First-principles data

Task: estimate the HSE06 hybrid DFT result for nitrogen on the oxygen site with added hydrogen near the interface of a-HfO₂ on a-In₃GaZn₂O₈ (depth in a-In₃GaZn₂O₈ = 6.4 Å, relative to interface 1) (remark: one site in one model; the passivant doesn't stay bonded at the defect; its depth differs with its charge).
Answer: net spin moment (charge state +5) 1 μB and largest Hirshfeld spin of one atom, on N (charge state +5) 0.57 μB

Q: What does HSE06 hybrid DFT give for a Si dangling bond (backed by three Si, a centre of the Pb family) with added OH near the interface of structural model 3 of the Si(001)/SiO₂ interface (Si side of interface 1, d = 0.9 Å) (remark: one site in one model; the passivant also bonds to other atoms; its rebonding leaves an atom further out short of a bond; its depth differs with its charge)?
A: The net spin moment (charge state +1) is 1 μB and the largest Hirshfeld spin of one atom, on Si (charge state +1) is 0.55 μB.

Q: What does HSE06 hybrid DFT give for interstitial H near the interface of SiO2 on the polar faces of 4H-SiC (3.1 Å into the amorphous SiO2 from interface 2, the C face, (000-1), of 4H-SiC against SiO2, bonded to 1 O at charge +1, bonded to 1 O at charge -1) (remark: one site in one model; its rebonding leaves an atom further out short of a bond; the H stays a proton, with its electrons on the stack's own atoms)?
A: The net spin moment (charge state 0) is 1 μB, the length of the H atom's shortest bond, to O (charge state 0) is 0.958 Å, the intrinsic atomic orbital (IAO) charge of the H atom (charge state 0) is 0.40 e and the largest Hirshfeld spin of one atom, on C (charge state 0) is 0.58 μB.

Task: estimate the HSE06 hybrid DFT result for interstitial H near the interface of amorphous Al2O3 on ZnO(11-20) (depth 5.5 Å in ZnO from interface 1, O-bonded (1) at charge +1, Zn-bonded (3) at charge -1) (remark: one site in one model).
Answer: net spin moment (charge state -1) 0.00 μB, length of the H atom's shortest bond, to Zn (charge state -1) 1.829 Å and intrinsic atomic orbital (IAO) charge of the H atom (charge state -1) -0.58 e

Q: What does HSE06 hybrid DFT give for interstitial hydrogen near the 4H-SiC(0001)/Al₂O₃ interface (2.5 Å into the 4H-SiC from interface 2, the C face, (000-1), of 4H-SiC against Al2O3, bonded to 1 C + 1 Si at charge +1, bonded to 1 C at charge -1) (remark: one site in one model)?
A: The net spin moment (charge state 0) is 1 μB, the length of the H atom's shortest bond, to C (charge state 0) is 1.085 Å, the intrinsic atomic orbital (IAO) charge of the H atom (charge state 0) is 0.14 e and the largest Hirshfeld spin of one atom, on Si (charge state 0) is 0.37 μB.

Task: estimate the HSE06+D3(BJ) result for (V_S + H) near the interface of monolayer MoS₂ with an overlying amorphous Al₂O₃ film (within 1L MoS₂, 1.5 Å away from interface no. 1) (remark: one site in one model).
Answer: net spin moment (charge state -2) 1 μB, length of the H atom's shortest bond, to Mo (charge state -2) 1.887 Å, intrinsic atomic orbital (IAO) charge of the H atom (charge state -2) -0.18 e and largest Hirshfeld spin of one atom, on Mo (charge state -2) 0.67 μB

Q: What does HSE06 hybrid DFT give for an O vacancy near an interface of the Hf₀.₅Zr₀.₅O₂/SiO₂/Si(001) stack (lower Si(001) face, interface 4 with a-SiO₂, site 2.2 Å into the SiO₂, bonded to 2 Si) (remark: one site in one model)?
A: The net spin moment (charge state 0) is 0.00 μB and the shortest distance across the vacancy, Si-Si (charge state 0) is 2.39 Å.

Q: What does HSE06 hybrid DFT give for the Cl-decorated V_N near the interface between Al₂O₃ and Al₀.₂₅Ga₀.₇₅N(0001) (Al₂O₃/Al₀.₂₅Ga₀.₇₅N interface 1, gallium-polar (0001) orientation of the Al₀.₂₅Ga₀.₇₅N, 1.5 Å into the Al₀.₂₅Ga₀.₇₅N) (remark: one site in one model)?
A: The net spin moment (charge state +1) is 1 μB, the length of the Cl atom's shortest bond, to Al (charge state +1) is 2.313 Å, the intrinsic atomic orbital (IAO) charge of the Cl atom (charge state +1) is 0.03 e and the largest Hirshfeld spin of one atom, on Ga (charge state +1) is 0.39 μB.

Task: estimate the HSE06 hybrid DFT result for near-interfacial O_i defect in an a-HfO₂/a-InGaZn₄O₇ stack (0.3 Å into amorphous HfO₂ from interface 2, bonded to 1 O at charge +2 and to 1 Hf + 1 In + 1 Zn at charge -2) (remark: one site in one model).
Answer: net spin moment (charge state -1) 1 μB, length of the O atom's shortest bond, to Zn (charge state -1) 1.999 Å, intrinsic atomic orbital (IAO) charge of the O atom (charge state -1) -0.97 e and largest Hirshfeld spin of one atom, on O (charge state -1) 0.57 μB

Q: What does RPBE-D3(0) on r2SCAN+rVV10 geometries give for one He atom on free-standing monolayer 1H-MoS2 with a vacancy of one Mo and all its six S neighbours (at the vdW adsorption minimum)?
A: The net spin moment is 6 μB.

Task: estimate the HSE06 hybrid DFT result for V_Ga near the HfO₂/GaAs(110) interface (d = 3.3 Å from interface 2 into GaAs, bottom (110) face of GaAs facing HfO₂, 4-fold As coordination) (remark: one site in one model).
Answer: net spin moment (charge state -3) 0.00 μB and shortest distance across the vacancy, As-As (charge state -3) 3.44 Å

Task: estimate the HSE06 hybrid DFT result for near-interfacial H_i defect in an a-Y₂O₃/a-SiO₂ stack (z = 1.3 Å into a-SiO₂ (z = 0 at interface 1), nearest bonded atoms 1 O at q = +1 and 1 Si at q = -1) (remark: one site in one model).
Answer: net spin moment (charge state +1) 0.00 μB, length of the H atom's shortest bond, to O (charge state +1) 0.975 Å and intrinsic atomic orbital (IAO) charge of the H atom (charge state +1) 0.40 e

Task: estimate the HSE06 hybrid DFT result for interstitial O near the interface of HfO2 on GaN(0001) (5.4 Å into the GaN from interface 2, the N face, (000-1), of GaN against HfO2, bonded to 4 Ga at charge +2, bonded to 2 Ga + 1 N at charge 0) (remark: one site in one model).
Answer: net spin moment (charge state 0) 0.00 μB, length of the O atom's shortest bond, to N (charge state 0) 1.434 Å and intrinsic atomic orbital (IAO) charge of the O atom (charge state 0) -0.52 e

Q: What does HSE06 hybrid DFT give for a Si dangling bond (backed by two Si and one Ge, a centre of the Pb family) with added SH near the interface of SiO₂/Si₀.₇₅Ge₀.₂₅(001) strained to Si (depth in Si₀.₇₅Ge₀.₂₅ = 0.9 Å, relative to interface 1) (remark: one site in one model; its depth differs with its charge)?
A: The net spin moment (charge state 0) is 0.00 μB.

Task: estimate the HSE06 hybrid DFT result for interstitially incorporated H close to where an amorphous Al₂O₃ film meets bixbyite-phase In₂O₃(001) (z = 0.4 Å into a-Al₂O₃ (z = 0 at interface 2), nearest bonded atoms 1 O at q = +1 and 1 In at q = -1) (remark: one site in one model).
Answer: net spin moment (charge state +1) 0.00 μB, length of the H atom's shortest bond, to O (charge state +1) 0.968 Å and intrinsic atomic orbital (IAO) charge of the H atom (charge state +1) 0.40 e

Q: What does HSE06 hybrid DFT give for an O-vacancy defect near the HfO₂(100) (orthorhombic)/SiO₂ (amorphous) interface (o-HfO₂, d = 4.5 Å from interface 2, 3 Hf neighbours) (remark: one site in one model)?
A: The net spin moment (charge state +1) is 1 μB, the shortest distance across the vacancy, Hf-Hf (charge state +1) is 3.59 Å and the largest Hirshfeld spin of one atom, on Hf (charge state +1) is 0.28 μB.

Task: estimate the r2SCAN+rVV10 result for one S guest atom on a free-standing graphene sheet with a one-ring, six-atom pore whose 6 pore-edge carbons each hold one F (at the saddle point for passage through the sheet).
Answer: net spin moment 0.00 μB

Q: What does RPBE-D3(0) on r2SCAN+rVV10 geometries give for a single N atom on free-standing nanoporous graphene (one hexagon of six C atoms removed, 6 pore-edge atoms substituted by O) (in its deepest potential well) (remark: bonds of the sheet break open; new bonds form within the sheet)?
A: The net spin moment is 1 μB.

Q: What does HSE06 hybrid DFT give for an O vacancy with added N near the interface of Al2O3 on As-terminated In0.5Ga0.5As(001) (1.0 Å into the amorphous Al2O3 from interface 1, the upper As-terminated (001) face of In0.5Ga0.5As against Al2O3) (remark: one site in one model)?
A: The net spin moment (charge state +1) is 0.00 μB, the length of the N atom's shortest bond, to Al (charge state +1) is 1.886 Å and the intrinsic atomic orbital (IAO) charge of the N atom (charge state +1) is -1.01 e.

Q: What does HSE06 hybrid DFT give for V_O near the a-ZrO₂/a-SiO₂ interface (site in the amorphous ZrO₂ film, 5.7 Å off interface 2, CN = 3 (Zr)) (remark: one site in one model)?
A: The net spin moment (charge state +2) is 0.00 μB and the shortest distance across the vacancy, Zr-Zr (charge state +2) is 3.39 Å.

Q: What does HSE06 hybrid DFT give for near-interfacial C_i defect in an a-Al₂O₃/a-InGaZn₄O₇ stack (in a-Al₂O₃, 2.0 Å from interface 2, bonded to 1 Al + 2 O for q = +2 and 2 Al + 1 O for q = 0) (remark: one site in one model)?
A: The net spin moment (charge state +1) is 1 μB, the length of the C atom's shortest bond, to O (charge state +1) is 1.216 Å, the intrinsic atomic orbital (IAO) charge of the C atom (charge state +1) is 0.10 e and the largest Hirshfeld spin of one atom, on C (charge state +1) is 0.59 μB.

Q: What does HSE06 hybrid DFT give for interstitial H near the interface of orthorhombic Hf0.5Zr0.5O2(100) on amorphous Al2O3 (3.6 Å into the amorphous Al2O3 from interface 1, bonded to 1 O at charge +1, bonded to 2 Al at charge -1) (remark: one site in one model)?
A: The net spin moment (charge state 0) is 1 μB, the intrinsic atomic orbital (IAO) charge of the H atom (charge state 0) is 0.04 e and the largest Hirshfeld spin of one atom, on H (charge state 0) is 0.40 μB.

Q: What does HSE06 hybrid DFT give for an ordinary Ge–Ge bond in the vicinity of the interface of nitrided GeO₂ with (001) germanium (1.1 Å into the Ge from interface 2, at a site bonded to 3 Ge + 1 N) (remark: one site in one model)?
A: The net spin moment (charge state +2) is 0.00 μB and the shortest distance across the site, Ge-Ge (charge state +2) is 4.50 Å.

Task: estimate the HSE06 hybrid DFT result for V_O with 2 added H near the a-Al₂O₃/a-SiO₂ interface (depth in a-Al₂O₃ = 5.2 Å, relative to interface 1) (remark: one site in one model; the passivant doesn't stay bonded at the defect).
Answer: net spin moment (charge state +4) 0.00 μB

Q: What does HSE06 hybrid DFT give for an O-vacancy defect near the HfO₂(100) (orthorhombic)/Al₂O₃ (amorphous) interface (0.1 Å from interface 2 on the o-HfO₂ side, site with 1 Al and 2 Hf neighbours) (remark: one site in one model)?
A: The net spin moment (charge state +2) is 0.00 μB and the shortest distance across the vacancy, Al-Hf (charge state +2) is 3.51 Å.

Q: What does HSE06 hybrid DFT give for a near-interface V_Si at SiO₂/relaxed Si₀.₅Ge₀.₅(001) (0.8 Å into the Si0.5Ge0.5 from interface 2, at a site bonded to 1 Ge + 2 O + 1 Si) (remark: one site in one model; the defect moves or rebonds away from this site)?
A: The net spin moment (charge state -2) is 0.00 μB and the shortest distance across the vacancy, O-Si (charge state -2) is 1.65 Å.

Q: What does HSE06 hybrid DFT give for phosphorus substituting for silicon with added hydrogen close to the interface between Si₄O₅N₂ and Si(001) (Si side of interface 1, d = 1.0 Å) (remark: one site in one model)?
A: The net spin moment (charge state 0) is 0.00 μB.

Task: estimate the HSE06 hybrid DFT result for an N vacancy with added O near the interface of Al2O3 on GaN(0001) (4.1 Å into the GaN from interface 1, the Ga face, (0001), of GaN against Al2O3) (remark: one site in one model).
Answer: net spin moment (charge state +1) 0.00 μB, length of the O atom's shortest bond, to Ga (charge state +1) 2.034 Å and intrinsic atomic orbital (IAO) charge of the O atom (charge state +1) -0.70 e

Task: estimate the HSE06 hybrid DFT result for an O vacancy decorated with 2 F atoms in the interfacial region of HfO₂ on Ge(001) (0.4 Å into the amorphous HfO₂ from interface 1, the upper (001) face of germanium against HfO₂) (remark: one site in one model).
Answer: net spin moment (charge state -1) 1 μB and largest Hirshfeld spin of one atom, on Ge (charge state -1) 0.44 μB

Task: estimate the HSE06 hybrid DFT result for interstitial O near the interface of SiO2 on the polar faces of Al0.25Ga0.75N (2.4 Å into the Al0.25Ga0.75N from interface 2, the N face, (000-1), of Al0.25Ga0.75N against SiO2, bonded to 2 Al + 2 Ga at charge +2, bonded to 2 Al + 1 Ga at charge -2) (remark: one site in one model).
Answer: net spin moment (charge state -1) 1 μB, length of the O atom's shortest bond, to Al (charge state -1) 1.735 Å, intrinsic atomic orbital (IAO) charge of the O atom (charge state -1) -0.81 e and largest Hirshfeld spin of one atom, on N (charge state -1) 0.69 μB

Task: estimate the HSE06 hybrid DFT result for N3≡Si• + SH near the polar-face Si₃N₄/GaN interface (1.0 Å into amorphous Si₃N₄ from interface 2 (N face, (0001̄), of GaN)) (remark: one site in one model; the passivant also bonds to other atoms; the passivant doesn't stay bonded at the defect; the defect moves or rebonds away from this site).
Answer: net spin moment (charge state +3) 1 μB and largest Hirshfeld spin of one atom, on S (charge state +3) 0.52 μB

Q: What does rev-vdW-DF2 on r2SCAN+rVV10 geometries give for one HF molecule on free-standing graphene with a four-atom hole (one C and its three neighbours) (at the saddle point for passage through the sheet) (remark: the spin state depends on the k-mesh)?
A: The net spin moment is 0.85 μB.